r2SCAN gives H at an interstitial site paired with an O interstitial in monoclinic InGaZnO4 [P2/m, #10] (cation-ordered structure, total magnetic moment 0 μB for q = +1 and 1 μB for q = 0, metastable configuration at q = +1) (remark: one charge is never the lowest (negative U); one vibration describes it poorly; from an extrapolated curve; such barriers missed their lab check, and real ones can be far lower) an E_b,n (classical, CC diagram, q = +1 before capture) of 1.05 eV, a Marcus activation energy for electron capture by the defect in charge state +1 of 0.34 eV, a classical barrier for hole capture at charge state 0 (configuration-coordinate diagram) of 0.81 eV and a Marcus-theory energy barrier to hole capture, initial charge 0 of 0.23 eV.

ωB97M-V/C-PCM//B3LYP-D4 gives the hydrolysis of the Si-Si bond in SiH2(OH)-SiH2OH (a cluster model of silicon) in aqueous solution (+3 explicit H2O, pure H2O, associative) (remark: this method missed its lab check) a Gibbs free energy barrier at 25 °C (largest rise from the reactants or any preceding minimum) of 109.4 kJ mol⁻¹ and a log10(k_Eyring/s⁻¹) per bond at 25 °C in pure water of -6.4.

ωB97M-V//ωB97X-D3(BJ) predicts that the gas-phase electron-impact dissociative ionization e + Al(CF3)Cl2 → AlCl2⁺ + CF3 + 2e (remark: not checked against measurements) has a minimum energy thermochemically required for the reaction at 0 K of 11.12 eV.

HSE06 (relaxed in HSE06) predicts that fluorine interstitial defect in amorphous In-Ga-Zn oxide of metal composition In:Ga:Zn = 3:1:1 (site of a threefold-coordinated fluoride anion at charge -1, F–In distances of 2.24, 2.43 and 2.49 Å, Fermi energy at the conduction band edge, with respect to ½F2) (remark: a learned potential made the glass; not checked against measurements; one site in one model) has a formation energy at charge -1 of -2.97 eV.